CClSb (I4mm), at 1.5 GPa; PBEsol+D3(BJ); average electron effective mass: 0.67 m₀
InSnO3 (P-31m); mTASK; average electron effective mass: 0.24 m₀
cubic Rb₂LiInH₆ (Fm3̄m); DFT-HSE06; average electron effective mass: 0.40 m₀
Y3Sc3Ga2N8 (R3m); HISS+SOC; average electron effective mass: 0.41 m₀
tetragonal K₂SrSb₂O₇ (I4/mmm); DFT-PBEsol; average electron effective mass: 0.35 m₀
B2 SrTe, at 3 GPa; DFT-HSE06; average electron effective mass: 0.34 m₀
Li2O (Pnma), -1.5% uniaxial strain along [001]; mBJ (remark: doubtful: the differences between the cells may be largely numerical noise or rounding); average electron effective mass: 0.85 m₀
cubic Pb₂TiSnO₆ (Fm3̄m); DFT-PBEsol; average electron effective mass: 0.28 m₀